First-principles data

According to rev-vdW-DF2, SiHCl3* on NiSi2(111) (Si-terminated) with 8.7 Cl per nm² pre-adsorbed (slab area 1.15 × 10⁻¹⁴ cm² per cell) (remark: the surface itself rearranges) has a r_max(Cl–Si), adsorbate-internal bonds of 2.05 Å and a silicon–hydrogen bond length in the adsorbate of 1.48 Å.